According to DFT (PBEsol), PtC2O4 in P21/c (remark: doubtful) has a mean electron mass of 1.59 electron masses.